First-principles data

r2SCAN meta-GGA gives Ni5PdAl2 (I4/mmm, no. 139) a density of states within about 0.2 eV of the Fermi level of 0.574 states/eV per atom, a spin polarisation near the Fermi level of -63.69 % and a largest spin moment on one atom of 0.392 μB.